| Formula | Symmetry | Case | Functional | Remark | Result | lab value |
|---|---|---|---|---|---|---|
| Ge3Si | P3m1 | - | SevenNet-l3i5 (machine-learned potential) | - | atomic volume 22.9 A^3/atom | - |
| ordered W$_{0.5}$Mo$_{0.5}$SSe | - | two-dimensional crystal | DFT (PBE) | - | E$_{vac}$ − E$_{CBM}$ 3.91 eV | - |
| corundum-type In$_2$O$_3$ | R$\bar{3}$c, no. 167 | biaxial ε$_∥$ = +2%, (11$\bar{2}$0) plane | HSE06@PBE | - | calculated E$_g$ 2.46 eV | unstrained In2O3 (corundum type, R-3c): band gap 3.0 eV (approximate) |
| AlN | F-43m | +1.6% biaxial strain in the (110) plane, other dimensions held | PBE+D3 | - | calculated E$_g$ 3.21 eV | unstrained AlN (zinc blende, F-43m): band gap 5.34 eV (indirect) |
| CSi$_2$O$_6$ | C222, no. 21 | - | SCAN | doubtful | orientationally averaged effective hole mass (harmonic average) 2.485 m_e | - |
| Cu$_2$In$_2$HfSnO$_8$ | Imm2, no. 44 | - | WC | - | DOS within ~0.4 eV of E$_F$ 0.308 states/eV per atom; spin polarisation near the Fermi level -30.75 %; maximum local spin moment 0.142 μ_B | - |
| SnGe3 | P3m1 | +1.6% biaxial strain in the (0001) plane | PET-OMat-S (machine-learned potential) | - | strain energy 4.820 meV per atom; mean in-plane stress (negative in compression) 1.787 GPa | - |
| GeSi3 | C2/m | at 1 GPa | GFN1-xTB (tight binding) | - | minimum optical phonon frequency ω$_{min}$ at the Γ point (imaginary modes negative) 76.02 cm^-1 | - |
| ordered Mg$_{0.5}$Zn$_{0.5}$Te$_{0.25}$Se$_{0.75}$ | Fmm2, no. 42 | biaxial ε$_∥$ = -0.75%, (001) plane | DFT (PBE) | - | atomic volume 26.6 A^3/atom | - |
| α-alane (AlH$_3$) | - | pressure: 4.5 GPa | PW91 | without LO-TO splitting | highest Γ-point phonon frequency 2022 cm^-1 | - |
| HfFeSe | F$\bar{4}$3m, no. 216 | under uniaxial strain of +2.4% in the [111] direction | DFT (PBE) | - | atomic volume 16.5 A^3/atom | - |
| AgInBr2I2 | P2/m | - | PBE+D3(BJ) | - | mean bond length between the Ag site and its 6 nearest neighbours 2.917 angstrom | - |